Calculated properties

formula	space group	theory	theoretical band gap [eV]
O11Sc4Ta2	P-1	GW (G0W0 from r2SCAN)	5.43